{"formula": "cubic Tl2PdRuCl6", "sg": "Fm-3m", "xc": "r2SCAN+rVV10", "remark": "the magnetic order is undecided", "maximum local magnetic moment [Bohr magnetons]": 1.04, "spontaneous magnetization [T]": 0.03, "absolute value of the spin polarization at EF [%]": 56}
{"formula": "tetragonal CsNa2Pb2Cl7", "sg": "P4/mmm", "xc": "hybrid DFT (HSE06)", "theoretical energy band gap [eV]": 2.7}